First-principles data

PBE+D4 gives a two-dimensional crystal of Al4TeSe2S an electron effective mass m* of 0.46 m_e.
PBEsol gives a two-dimensional crystal of InS (indium monosulfide) an electron effective mass m* of 0.24 m_e.
LDA gives orthorhombic AlB7N8 (Pmm2) an electron effective mass m* of 0.62 m_e.
PBEsol predicts that monoclinic ordered Sn0.5Si0.5O2 (Pc) has an electron effective mass m* of 0.62 m_e.